interstitial H in amorphous In-Ga-Zn oxide (In:Ga:Zn = 1:1:2), mean over sites; HSE06 + transition-state theory with r2SCAN prefactors (remark: a learned potential made the glass; not checked against measurements; leaves out hops that are too fast for the theory, which lowers the mean); common logarithm of the proton jump frequency in s⁻¹ from one O to another over the lowest barrier, charge state +1, at 400 °C 8.1
interstitial hydrogen in amorphous indium tungsten oxide (In:W = 5:1), mean across sites; r2SCAN + transition-state theory (remark: a learned potential made the glass; not checked against measurements); common logarithm of the proton jump frequency in s⁻¹ from one O to another over the lowest barrier, charge state +1, at 100 °C 3.5
interstitial O in amorphous In-Ga oxide (In:Ga = 1:5), mean over sites; DD-PBE0 + transition-state theory with r2SCAN prefactors (remark: a learned potential made the glass; not checked against measurements; it may sooner change its charge at most sites; a lower hop is often missed); log10 of the O-O bond-switching rate per second to another O pair over the lowest barrier, charge 0, T = 100 °C -7.2; log10 of the O-O bond-switching rate per second to another O pair over the lowest barrier, charge 0, T = 250 °C -1.3; log10 of the O-O bond-switching rate per second to another O pair over the lowest barrier, charge 0, T = 400 °C 1.9
V_O in amorphous In-Ge-O (In:Ge = 5:1 at. ratio), mean across sites; DD-PBE0 + transition-state theory with r2SCAN prefactors (remark: a learned potential made the glass; not checked against measurements; only 10 of 24 sites gave a value; in r2SCAN it would probably ionise first at most sites; a larger cell would probably lower r2SCAN's barrier at most sites); log₁₀ Γ_v (Γ_v in s⁻¹), minimum-barrier vacancy hop, charge 0, T = 100 °C -12.5; log₁₀ Γ_v (Γ_v in s⁻¹), minimum-barrier vacancy hop, charge 0, T = 250 °C -4.9; log₁₀ Γ_v (Γ_v in s⁻¹), minimum-barrier vacancy hop, charge 0, T = 400 °C -0.6